r²SCAN run on Ba3(BO3)P in P63/mmc finished: computed energy band gap = 1.76 eV
HSE run on HgxZn1−xSe (x = 0.486) in F-43m, no. 216, disordered solid solution finished: computed energy band gap = 1.00 eV